Computed values

crystal  functional  active dopant at the surface [10¹⁹ cm⁻³]
31 nm Ge layer doped with 3.2×10²⁰ cm⁻³ Ga on a substrate doped with 1×10¹⁷ cm⁻³ P after annealing at 800 °C for 0.03 s  r2SCAN solubilities by mass action, with pair-diffusion equations  31.9
20 nm Si layer doped with 4×10²⁰ cm⁻³ As on a substrate doped with 1×10¹⁷ cm⁻³ Ga after annealing at 1250 °C for 0.006 s  r2SCAN solubility by mass action in a pair-diffusion simulation  19.0
doped Si layer (d = 20 nm, N_As = 4.6×10²⁰ cm⁻³) on a substrate with N_In = 1×10¹⁸ cm⁻³ after t = 0.024 s at T = 1200 °C  r2SCAN solubility by mass action in a pair-diffusion simulation  16.5
Si:P (20 nm, 7.5×10²⁰ cm⁻³) on Si:B (1×10¹⁸ cm⁻³) annealed for 0.0054 s at 1250 °C with 0.68× interstitials  r2SCAN solubility by mass action in a pair-diffusion simulation  33.0
20 nm of Si with 5×10¹⁹ cm⁻³ P on 1×10¹⁷ cm⁻³ In, after 0.0065 s at 1200 °C  r2SCAN solubility by mass action in a pair-diffusion simulation  5.00
35 nm Si layer doped with 4×10²⁰ cm⁻³ As on a substrate doped with 1×10¹⁷ cm⁻³ B after annealing at 1100 °C for 0.3 s  r2SCAN solubility by mass action in a pair-diffusion simulation  11.9
junction formed by annealing 60 nm of Ge containing 8×10¹⁹ cm⁻³ As over a background doping of 1×10¹⁷ cm⁻³ Ga for 0.028 s at 800 °C  VASP (r2SCAN) with the Fermi model  3.18